DFT results

Calculations on the etch step (*Si)CH3 → *SiH + CH2(g) (CH2 leaving; once the site has reacted with 2 H2) on H-terminated 4H-SiC(000-1) (one H per surface C atom) (0.98 nm² cell) with r2SCAN+rVV10 (remark: may include the relief of strain in an etched pit; on the hexagonally stacked one of this polytype's two terraces) yield a length of the newly formed Si–H bond in the product of 1.50 angstrom.

Calculations on the etch step (*Si)(*SiF)SiF2 + H(g) → (*SiF)SiHF2 + *Si• (H• breaking the Si-Si back bond; once the site has reacted with 1 F2) on F-terminated Si(110) (one F per surface Si atom) (1.25 nm² cell) with r2SCAN+rVV10 yield a length of the newly formed Si–H bond in the product of 1.47 angstrom.